Calculated properties

the aqueous complexation reaction [Bi(H$_{2}$O)$_{8}$]³⁺ + C$_{2}$H$_{2}$N$_{3}$⁻ = [Bi(C$_{2}$H$_{3}$N$_{3}$)(OH)(H$_{2}$O)$_{6}$]²⁺ + H$_{2}$O (ligand, in any protonation state: 1,2,4-triazole) was studied in r2SCAN-D4/SMD//B3LYP-D4 with 12 explicit outer waters (remark: the same calculation in ωB97M-V/SMD missed its lab check; the method's mean absolute error on like measurements is 1.9 log units), where its log10 of the binding constant at 25 °C equals 9.4.